- RbAu in P63/mmc, (0001) surface: r2SCAN ionization energy 1.94 eV
- MgZr(BO3)2 in P312: r2SCAN bulk modulus B0 145 GPa
- YV4S8 in P6_3/mmc, #194: r2SCAN shear elastic modulus 46 GPa, elastic modulus (E) 113 GPa
- Mn2Fe2Co in R3m, #160, (10-14) surface plane: r2SCAN surface energy σ 2.12 J/m2
- KCaCl3F18 in P3, #143: HSE06 calculated energy gap 4.70 eV
- CaMgGe2 in Cmcm: r2SCAN D_calc 3.86 g/cm³, energy relative to competing phases 70 meV/atom, E_coh 3.35 eV atom⁻¹, DOS at the Fermi level 0.28 per eV per atom
- Sr3IrO5 in Pnnm: r2SCAN atomic volume 14.6 Å³ per atom
- β-SrBr2 in Fm-3m: r2SCAN shear elastic modulus 11 GPa, elastic modulus (E) 30 GPa